When CdZnSiGeAs4 (space group I-4) is calculated with LDA+U, the hole mass (harmonic mean over directions) is 0.096 m_e and the energy of mixing from CdZnSi2As4 and CdZnGe2As4 in the I-4 structure is 1.831 meV/atom. When Th3P4-type Pa3As4 is calculated with rMS-RPBEl, the density of states within about 0.4 eV of the Fermi level is 1.558 states/eV per atom. When CaMgAgInSe4 (space group #82) is calculated with r2SCAN meta-GGA, the mean electron effective mass is 0.19 electron masses. We ran DFT (PBEsol) on ordered Hf0.75Zr0.25O2 (space group #25) and found that its calculated widest gap near the Fermi level is 4.379 eV and its calculated gap between filled and empty levels is 4.379 eV. We ran r2SCAN meta-GGA on Co6Mg3Al2Si (space group #71) and found that its mean distance from Al to its 8 nearest neighbours is 2.511 Å. When the (100) surface of Ag4Cu3 (space group #107) (thickness t = 4.2 Å) is calculated with PET-OMat-S (machine-learned potential), the surface energy is 1.1 J/m². We ran PET-OMat-S (machine-learned potential) on the (010) surface of ScHfAu4 (space group C2/m) (3.5 Å film) and found that its surface energy is 1.4 J/m². When V_Se× (next to 2 Cr, 1 Ga and 1 Zn) in Zn2Cr3GaSe8 (space group #166) (cell size N_atoms = 28) is calculated with r²SCAN+rVV10 (remark: not the ground state; doubtful: the moment doesn't fit the electron count, so bands are partly filled on this k-mesh), the net spin moment of the cell is 19.8 μB and the largest spin moment on one atom is 3.437 μB. We ran r²SCAN+SOC on Ga_Al (next to 6 Ni) in Pt2Ni2Cu2Al9 (space group #164) (1-in-27 replacement) and found that its density of states within about 0.4 eV of the Fermi level is 0.197 states/eV per atom. We ran DFT (PBEsol) on La3Cu2 (space group I4/mmm) and found that its lowest optical phonon at the zone centre (negative if imaginary) is 53.63 cm⁻¹. When In_Sn in Hf5SnSb2 (space group #15) (1-in-4 replacement) is calculated with DFT (PBEsol), the substitution energy is 0.3 eV. We ran DFT (PBEsol) on InAl5P2Sb4 (space group #8) and found that its formation energy is -0.2 eV per atom. We ran HSE06 hybrid DFT on Mg3CuO4 (space group Pm-3m) and found that its density of states within about 0.4 eV of the Fermi level is 0.095 states/eV per atom. When the (100) surface of Cd4HgSSe4 (space group #44) (thickness t = 8.6 Å) is calculated with BLYP (remark: doubtful: it includes the strain energy of another functional's geometry), the surface energy is 0.2 J/m². We ran DFT (PBEsol) on Cd substituting for Sn in Cu10Sn3 (space group P63/m) (1 in 6) (remark: doubtful) and found that its density of states within about 0.4 eV of the Fermi level is 0.228 states/eV per atom. We ran HSEsol on the (110) surface of Co3Pt5 (space group #123) (thickness t = 9.5 Å) (remark: doubtful: the cells may be in different spin or electronic states, so their differences needn't come from the stated change) and found that its net magnetic moment is 1.0 μB per atom. We ran DFT (PBEsol) on the (010) surface of ordered Mg0.5Cd0.5S (space group #59) (thickness t = 13.2 Å) and found that its surface energy is 0.4 J/m². We ran HSE12s on Ga_Sb (next to 4 Ca and 8 Sb) in CaSb2 (space group #70) (1-in-16 replacement) (remark: doubtful) and found that its density of states within about 0.4 eV of the Fermi level is 0.271 states/eV per atom. When K substituting for Sr in Ba2SrTaO6 (space group P21/c) (1 in 4) is calculated with r²SCAN+SOC (remark: doubtful: it includes the strain energy of another functional's geometry), the substitution energy is 5.3 eV. We ran r2SCAN meta-GGA on Cl substituting for S (site 1 of 3) in La3CrAlS7 (space group P63) (1 in 14) and found that its calculated gap between filled and empty levels is 0.000 eV. We ran DFT (PBEsol) on V_C× in Hf2CSb (space group #194) (cell size N_atoms = 32) and found that its density of states within about 0.4 eV of the Fermi level is 0.475 states/eV per atom. When Ta3Mo3C5N (space group #3) is calculated with DFT (PBEsol), the density of states within about 0.4 eV of the Fermi level is 0.487 states/eV per atom, the shear modulus (Hill average) is 208.1 GPa, the Young's modulus (Hill average) is 519.7 GPa, the highest zone-centre vibration of the computed cell is 673.9 cm⁻¹, the energy of mixing from TaMoN2 and TaMoC2 in the Pmm2 structure is -44.27 meV/atom and the Poisson's ratio (Hill average) is 0.249. When a vanadium-on-W substitution in TaW2Mo2 (space group #166) (1-in-14 replacement) is calculated with DFT (PBEsol), the density of states within about 0.4 eV of the Fermi level is 0.467 states/eV per atom. When CuAg3Hg2Sn2S4Se4 (space group #1) is calculated with PET-OMAD-S (machine-learned potential), the transverse speed of sound in a polycrystal is 1.534 km/s and the elastic Debye temperature is 177.1 K.